Calculated properties

Sr₄LaAsSe₄ (space group I4/mmm, tetragonal) | r2SCAN+rVV10 | heat of formation: -2.26 eV atom⁻¹
Cs2Cd6Te7 (space group P42nm), (100) surface | r2SCAN+rVV10 | E_surf: 0.25 J/m^2
zirconium gallium germanide ZrGa₂Ge (space group I-4m2, tetragonal), (112) face | the study of adsorption in BEEF-vdW (on RPBE's structures) | BEEF-vdW error estimate for E_ads(H): 0.06 eV | BEEF-vdW uncertainty in the adsorption energy of OH: 0.17 eV | standard deviation of E_ads(H) − E_ads(OH) over the BEEF-vdW ensemble: 0.15 eV
Ti₂TaCN₂ (space group P6₃/mmc, hexagonal) | r2SCAN | magnetization M: 0.00 Bohr magnetons per atom
silver bismuth sulfide AgBiS₂ (space group R-3m, rhombohedral), (0001) face | r2SCAN+rVV10 | electron work function: 6.36 eV
Cu₁₁MnAs₄S₁₃ (space group I-4, tetragonal), (101) face | RPBE | DFT-RPBE adsorption energy E_ads of O: 1.52 eV
BiAl₅Si₂Te₄ (space group C2/m, monoclinic) | r2SCAN+D4 | heat of formation: -0.24 eV atom⁻¹
AgCuBeSiTe4 (space group I-4), (101) surface | r2SCAN+rVV10 (remark: may be polar) | E_surf: 0.54 J/m^2
GeSiTe₂ (space group R3m, rhombohedral) | r2SCAN | theoretical density: 5.51 g/cm3 | signed distance to the hull of all other phases (positive above): 215 meV atom⁻¹ | cohesive energy: 3.15 eV atom⁻¹
MgSeO₄·3H₂O (space group P2₁3, cubic) | r2SCAN | compression modulus: 39 GPa
BaPtZn intermetallic (space group P4/nmm, tetragonal) | r2SCAN | magnetization M: 0.00 Bohr magnetons per atom
tungsten aluminum boride W₂AlB₄ (space group Immm, orthorhombic) | r2SCAN | magnetization M: 0.00 Bohr magnetons per atom
BN (space group P3m1, trigonal) | HSE06 | theoretical Eg: 6.01 eV; vs lab value: BN (hexagonal, P63/mmc): band gap = 6.4 eV (approximate)
gallium aluminum phosphide GaAl₂P₃ (space group Cc, monoclinic), (33-1) face | r2SCAN | E_surf: 1.00 J/m^2
La2OsO5 (space group I4/m), neutral O vacancy | PBEsol | change in net spin moment caused by a single vacancy: 0.00 μ_B
GdYBi₂₂As₈Te₂₄ (space group P1, triclinic) | r2SCAN+rVV10 (remark: the magnetic order is undecided) | magnetization M: 0.12 Bohr magnetons per atom
ScRu2Sb (space group Fm-3m), (110) surface | r2SCAN+rVV10 | E_surf: 2.13 J/m^2
Cs3CuU4V4O24 (space group P1) | DD-r2SCANH with spin-orbit coupling | theoretical Eg: 2.94 eV
TaMnCo2 (space group Fm-3m) | r2SCAN | heat of formation: -0.29 eV atom⁻¹
lanthanum bismuth tungsten oxide LaBi₁₅W₈O₄₈ (space group P1, triclinic) | the study of doping limits (r2SCAN+rVV10, against HSE06's band edges) | Fermi-level limit for hole doping, measured upward from the top of the valence band: 1.41 eV | E_CBM − E_pin for n-type doping: 0.17 eV
CaY₇Si₈Te₂₄ (space group P312, trigonal) | r2SCAN+rVV10 | volume per atom: 32.9 Å3/atom
palladium hafnium oxide PdHf₇O₁₆ (space group P1, triclinic) | r2SCAN | volume per atom: 11.2 Å3/atom
hafnium silicide HfSi (space group Cmcm, orthorhombic), (111) face | r2SCAN (remark: on (111), nearest to Hf and Si) | dissociation barrier of adsorbed NH₃ (r2SCAN): 1.07 eV | energy of the NH₃ dissociation transition state with the r2SCAN functional: -0.02 eV | DFT-r2SCAN energy of side-by-side NH₃ dissociation products: -0.79 eV
rhodium tin arsenide Rh₂SnAs (space group P2₁, monoclinic), (10-2) face | r2SCAN+rVV10 | electron work function: 4.63 eV
lanthanum scandium oxide LaSc₂O₄ (space group Cmcm, orthorhombic), (100) face | r2SCAN | E_surf: 1.21 J/m^2
calcium lead oxide Ca₅Pb₂O₈ (space group Immm, orthorhombic), (110) face | r2SCAN | E_surf: 0.60 J/m^2
La₂₃CmCu₂₄Bi₃₂ (space group I-4, tetragonal) | r2SCAN+rVV10 | theoretical Eg: 0.43 eV
hafnium tantalum nitride HfTa₂N₃ (space group P3₁12, trigonal) | r2SCAN | magnetization M: 0.00 Bohr magnetons per atom
Ba3AlO3NH2 (space group Cmce) | r2SCAN+rVV10 | theoretical Eg: 3.58 eV
LaScW3O12 (space group P-1), no spin | r2SCAN | heat of formation: -2.79 eV atom⁻¹
sodium magnesium aluminum telluride NaMg₂AlTe₄ (space group I-42m, tetragonal) | r2SCAN+rVV10 | theoretical density: 3.77 g/cm3 | signed distance to the hull of all other phases (positive above): 20 meV atom⁻¹ | cohesive energy: 3.22 eV atom⁻¹
Zr₆O₂N (space group P-31m, trigonal) | r2SCAN | compression modulus: 173 GPa